Calculated properties

Formula, Space group, System, Theory, Result
MnZr2Ta, Immm, lattice parameters set to TaNb2Mn values, TM, "near-Fermi-level density of states (DOS, window half-width ≈ 0.2 eV) 0.922 states/eV per atom; mean carrier speed at the Fermi energy 3.723 10⁵ m/s"
Ga3Mg, P4/mmm, -, LDA, "near-Fermi-level density of states (DOS, window half-width ≈ 0.2 eV) 0.340 states/eV per atom; mean carrier speed at the Fermi energy 12.92 10⁵ m/s"
PdZr2As3, P-4m2, -, r2SCAN, "near-Fermi-level density of states (DOS, window half-width ≈ 0.2 eV) 0.371 states/eV per atom"
Ti3GaAl2, Cmmm, -, PBEsol, "near-Fermi-level density of states (DOS, window half-width ≈ 0.2 eV) 0.836 states/eV per atom; modulus of rigidity (Hill average) 73.48 GPa; Hill-averaged Young's modulus 184.0 GPa; orientationally averaged unscreened plasma frequency 4.739 eV; direction-averaged ρλ 9.274 10⁻¹⁶ Ω m²; Poisson's ratio (Voigt–Reuss–Hill average) 0.252"